Simulation summary

Task: estimate the DD-PBE0 on HSE06 geometries result for the F-Sn pair (F_i–Sn_Si) in Si-I (charge 0, spin 1/2, about Cs symmetry, nucleus: Si with 3 Si at 2.33 to 2.34 Å and 1 Sn at 2.51 Å, 2.51 Å from the atom with the most spin, mean of 2 alike) (remark: this charge is never the stable one; probably depends on the cell's size).
Answer: net spin on the atom (in its Voronoi cell) 0.038 electrons